DFT results

compound; case; method; remark; arsenic-75 quadrupolar coupling constant CQ [MHz]; net unpaired spin inside the atomic Voronoi polyhedron [electrons]
zinc-blende gallium arsenide; Ag substituting for Ga, charge -1, spin 1/2, about C1 symmetry, nucleus: As with 3 Ga at 2.40 to 2.43 Å and 1 Ag at 2.51 Å, 4.09 Å from the atom with the most spin; DD-PBE0 on HSE06 geometries; sensitive to the k-mesh; -77.0; 0.052